First-principles data

Calculations on the Mn_Al substitutional defect at the (112) symmetric [1-10]-tilt grain boundary in θ-CuAl2 (one solute per 0.83 nm² of boundary area) with r2SCAN (remark: not checked against measurements; the fracture surfaces are metastable) yield a Rice-Wang change in the work of separation per solute atom (negative if embrittling) (solute left where the cleavage finds it) of 0.79 eV, a change in the work of separation per area (solute left where the cleavage finds it) of 0.15 J/m² and a free-surface segregation energy from a substitutional site in bulk CuAl2 (negative if bound) (solute left where the cleavage finds it) of 0.33 eV.

Calculations on the conversion of adsorbed CH3N(C)CH2CNCH3 and adsorbed oxygen into adsorbed CH3N(C)CH2CNCH2 and adsorbed OH on Ni(111) with RPBE//rev-vdW-DF2 yield an activation barrier from the separately adsorbed reactants of 1.28 eV.

With HSE06, we obtain for the Ta_Mo defect in freestanding single-layer 2H-MoS2 at +2% biaxial strain (remark: such sites, shapes and spins missed their lab check) a net spin moment (charge +1) of 0.0 μB, a distance from the Ta atom to its nearest neighbour, S (charge +1) of 2.45 Å, a Bader charge of the Ta atom (charge +1) of 1.93 e, a net spin moment (charge 0) of 1 μB, a distance from the Ta atom to its nearest neighbour, S (charge 0) of 2.45 Å and a Bader charge of the Ta atom (charge 0) of 1.92 e.

With r2SCAN+rVV10, we obtain for polar orthorhombic (Pca21) ZrO2 with Si on 6.25% of the cation sites (in-plane lattice fixed to the polar phase's (001) plane at +1% biaxial strain, most stable orientation of this phase, one Zr30Si2O64 special quasirandom structure) (remark: the best-oriented polar phase is strongly distorted) a mean Bader charge of Si of 3.30 e, a mean Bader charge of Zr of 2.69 e and a mean Bader charge of O of -1.36 e.

Calculations on the etch step *PtF + *F → PtF2(g) (the Pt is an adatom, and takes F from the terrace) on (111) surface of platinum carrying 3.7 F per nm² on the terrace (periodic surface cell, 1.07 nm² in area) with RPBE//r2SCAN+rVV10 (remark: not checked against measurements; a higher saddle may lie on the way; its electronic state is in doubt; the open-shell product is less sure) yield an overall barrier (largest rise from any state to a later one, desorption included) of 1.32 eV.

Calculations on the aqueous conversion of [Ru(HO2)2(OH)2(H2O)2] (octahedral, triplet, ligand bound by 2 O, protonated at O ×2) to [Ru(HO2)(O2)(OH)(H2O)2] (trigonal bipyramidal, singlet, ligand bound by 2 O, protonated at O) (balanced by liquid water; ligand, in any protonation state: peroxide) with LC-ωPBE-D3(BJ)/SMD//B3LYP-D4 with no outer waters (remark: not checked against measurements) yield a standard Gibbs energy change at 25 °C of 26.2 kJ/mol.

With r2SCAN+rVV10, we obtain for the reaction AlMe3 → AlMe2* + Me* (AlMe3 = trimethylaluminium) at a full inhibitor layer of (dimethylamino)trimethylsilane (bound by SiMe3(NMe2) + H* → SiC3H9* + C2H7N; 2.7 per nm²) on OH-terminated amorphous Al2O3 (7.2 OH nm⁻²) (1.11 nm² of surface per supercell) (remark: not checked against measurements; one patch of a glass that a learned potential made; the slab has a lower form) a reaction energy (from the separated reactants to the adsorbed products) of 0.17 eV.

With PBEsol, we obtain for ZrNiP2 (space group P4/nmm) (r2SCAN structure) a mean Fermi velocity of 6.10 ×10⁵ m/s.

Calculations on a Zn atom (neighbours O at 1.97, 1.98 and 1.98 Å; nearest metal Zn at 2.79 Å; 1.88 Å from the defect) at an O vacancy (charge +1; the missing O was bonded to 4 Zn; nearest metals Zn at 1.9 Å, Zn at 1.9 Å, Zn at 2.0 Å, Zn at 2.1 Å and Zn at 3.5 Å) in amorphous In-Zn mixed oxide with a molar In-to-Zn ratio of 1:5 with r2SCAN (remark: not checked against measurements; a learned potential made the glass; it may ionize in a larger cell; the isotropic part lacks core polarization; this form is never the stable one in HSE06) yield an isotropic ⁶⁷Zn hyperfine coupling of 172 MHz, a principal ⁶⁷Zn hyperfine value (smallest in size) of 165 MHz, a principal ⁶⁷Zn hyperfine value (middle in size) of 166 MHz and a principal ⁶⁷Zn hyperfine value (largest in size) of 185 MHz.

With RPBE//r2SCAN+rVV10, we obtain for the reaction SiHCl3(g) → SiHCl2* + Cl* (dissociative adsorption) at two neighbouring atoms of a step's edge (bare C and bare C) on otherwise H-terminated 4H-SiC(0001) with bilayer steps (slab model with a 2.62 nm² lateral cell) (remark: not checked against measurements) a reaction energy (from the separated reactants to the product) of -0.20 eV.

With detailed balance with unit sticking on r2SCAN+rVV10//rev-vdW-DF2, we obtain for SiClF3 on the Si-terminated PtSi(011) surface (axes b < a < c) (remark: the same calculation in rev-vdW-DF2 missed its lab check on binding energies) a log10 of the desorption rate constant in s⁻¹ (200 °C) of 12.8, a log10 of the desorption rate constant in s⁻¹ (300 °C) of 13.2 and a log10 of the desorption rate constant in s⁻¹ (400 °C) of 13.4.

Calculations on the reaction MoO2Cl2 → MoO2Cl* + Cl* at a full inhibitor layer of ethanol (bound by EtOH → C2H5O* + ½ H2; 5.4 per nm²) on bare Co(0001) (1.47 nm² cell, gas at 10 Pa) with transition-state theory on optB88-vdW//r2SCAN+rVV10 (remark: not checked against measurements; from a constrained structure, not a true saddle; the adsorbed precursor is ionized, so this holds only at about one per cell; the inhibitors move aside, over an unknown barrier; the product can fall back, so it assumes a further step that takes 1 s; the top may be a constrained point on the way into the layer; with estimated vibrations) yield a log10 of the net rate per site in s⁻¹, ignoring competing reactions (250 °C) of -4.5, a log10 of the net rate per site in s⁻¹, ignoring competing reactions (400 °C) of -6.5 and a log10 of the net rate per site in s⁻¹, ignoring competing reactions (550 °C) of -7.7.